DFT results

Q: What does r2SCAN+SOC + Boltzmann transport with a constant relaxation time give for hexagonal PtPb (DFT-r2SCAN optimised crystal structure) (remark: the same calculation in r2SCAN missed its lab check on Hall coefficients for a constant mean free path; the mean Hall coefficient's sign depends on the scattering that is assumed)?
A: The ordinary weak-field Hall coefficient at 295 K (negative if electron-like) (field along a) is 0.138 ×10⁻¹⁰ m³/C, the ordinary weak-field Hall coefficient at 295 K (negative if electron-like) (field along c) is -0.285 ×10⁻¹⁰ m³/C and the ordinary weak-field Hall coefficient at 295 K (negative if electron-like) (averaged over directions) is -0.003 ×10⁻¹⁰ m³/C.